First-principles data

With HSE06, we obtain for an O vacancy with one extra H atom near the interface between (001)-oriented bixbyite In2O3 and an amorphous Al2O3 overlayer (1.2 Å into the amorphous Al2O3 from interface 1) (remark: one site in one model; one charge is only metastable; the passivant doesn't stay bonded at the defect; includes a wider rearrangement of the stack; its depth differs with its charge; this method missed its lab check) a transition level above valence band of bixbyite In2O3 (+3/+1) of 3.10 eV.